Simulation summary

At the PBE0-D3(BJ)//ωB97X-D3(BJ) level, the gas-phase electron-impact dissociative ionization PHCl2 + e⁻ → Cl⁺ + PHCl + 2e⁻ (remark: not checked against measurements) shows a minimum energy thermochemically required for the reaction at 0 K of 16.28 eV.

According to ωB97M-V//ωB97X-D3(BJ), the gas-phase dissociative ionization e⁻ + MoCl3(PMe3)2 → MoCl2(PMe3)2⁺ + Cl + 2 e⁻ (remark: not checked against measurements; a ground state's spin is unsure) has a minimum energy thermochemically required for the reaction at 0 K of 9.62 eV.

At the CCSD(T)//ωB97X-D3(BJ) level, the gas-phase ion-pair dissociation e⁻ + SiHFClBr → SiFClBr⁺ + H⁻ + e⁻ (remark: not checked against measurements) shows a minimum energy thermochemically required for the reaction at 0 K of 11.26 eV.

At the CCSD(T)//ωB97X-D3(BJ) level, the gas-phase dissociative electron attachment e⁻ + IrOF3 → IrOF2⁻ + F (remark: not checked against measurements; some of this molecule's thresholds have a large triples correction) shows a minimum energy thermochemically required for the reaction at 0 K of 0.02 eV.

At the r2SCAN-D4//ωB97X-D3(BJ) level, the gas-phase dissociative electron attachment e⁻ + dioxane → C4H7O2 (SMILES [CH]1COCCO1) + H⁻ (parent molecule: 1,4-dioxane) (remark: not checked against measurements) shows a minimum energy thermochemically required for the reaction at 0 K of 3.19 eV.

At the CCSD(T)//ωB97X-D3(BJ) level, the gas-phase dissociative electron attachment e⁻ + IrH2Cl2 → IrHCl2⁻ + H (remark: not checked against measurements) shows a minimum energy thermochemically required for the reaction at 0 K of -0.24 eV.

At the B2GP-PLYP-D3(BJ)//ωB97X-D3(BJ) level, the gas-phase dissociative electron attachment e⁻ + TiCp(OMe) → Ti(OMe)⁻ + Cp (remark: not checked against measurements) shows a minimum energy thermochemically required for the reaction at 0 K of 4.03 eV.

At the CCSD(T)//ωB97X-D3(BJ) level, the gas-phase electron-impact dissociative ionization e + HOCO → CO2⁺ + H + 2e (parent molecule: hydroxyformyl radical) (remark: not checked against measurements) shows a minimum energy thermochemically required for the reaction at 0 K of 13.68 eV.

According to B2GP-PLYP-D3(BJ)//ωB97X-D3(BJ), the gas-phase electron-impact dissociative ionization C2H5F + e⁻ → H⁺ + CH2FCH2 + 2e⁻ (parent molecule: fluoroethane) (remark: this method's mean absolute error is over its lab check's limit) has a minimum energy thermochemically required for the reaction at 0 K of 17.85 eV.

At the PBE0-D3(BJ)//ωB97X-D3(BJ) level, the gas-phase ion-pair formation e⁻ + AuCl(PMe3) → AuCl⁻ + PMe3⁺ + e⁻ (remark: not checked against measurements) shows a minimum energy thermochemically required for the reaction at 0 K of 8.64 eV.

According to PBE0-D3(BJ)//ωB97X-D3(BJ), dissociative electron capture by gaseous IrOF4 to give IrF4 + O⁻ (remark: not checked against measurements) has a minimum energy thermochemically required for the reaction at 0 K of 1.24 eV.

At the CCSD(T)//ωB97X-D3(BJ) level, the gas-phase dissociative electron attachment e⁻ + InH2(OH2) → InH(OH2) + H⁻ (remark: not checked against measurements) shows a minimum energy thermochemically required for the reaction at 0 K of 0.74 eV.

At the B2GP-PLYP-D3(BJ)//ωB97X-D3(BJ) level, the gas-phase dissociative electron attachment e⁻ + NEtMe → CH3NCHCH3 + H⁻ (parent molecule: ethylmethylaminyl radical) (remark: not checked against measurements) shows a minimum energy thermochemically required for the reaction at 0 K of 0.69 eV.

According to B2GP-PLYP-D3(BJ)//ωB97X-D3(BJ), dissociative electron capture by gaseous Ge(O)H to give GeH + O⁻ (remark: not checked against measurements) has a minimum energy thermochemically required for the reaction at 0 K of 3.09 eV.

At the ωB97M-V//ωB97X-D3(BJ) level, the gas-phase dissociative ionization e⁻ + EtPO3H2 → PO(OH)2 + C2H5⁺ + 2 e⁻ (parent molecule: ethylphosphonic acid) (remark: not checked against measurements) shows a minimum energy thermochemically required for the reaction at 0 K of 11.90 eV.

At the r2SCAN-D4//ωB97X-D3(BJ) level, the gas-phase electron-impact dissociative ionization HfI2 + e⁻ → I⁺ + HfI + 2e⁻ (remark: not checked against measurements; includes a large, rough spin-orbit shift) shows a minimum energy thermochemically required for the reaction at 0 K of 14.34 eV.